Calculated properties

Crystal & System & Functional & Remark & E_act (adsorbed reactants → TS) [eV] & Transition-state energy relative to the separated reactants [eV] & E_a,rev (from an intermediate) [eV] & Overall barrier height (largest energy of any state relative to any preceding state) [eV] \\
\hline
a-SiO2 with 4.1 F atoms/nm² & etch step (*O)3SiF + CH3F(g) → (*O)2SiF2 + *OCH3 (CH3F breaking the Si-O back bond), at the Si that starts bonded to F at 1.56, O at 1.61, O at 1.62 and O at 1.64 Å, whose 1.61 Å bond breaks, 1.45 nm² cell & HSE06-D3(BJ)//r2SCAN+rVV10 with a CCSD(T) cluster correction & r2SCAN+rVV10 missed its lab check on barriers; one patch of a glass that a learned potential made; one site of one small amorphous model; other bonds change too; the surface is metastable, as it has a lower form & 2.92 & 2.62 & 1.97 & 2.92 \\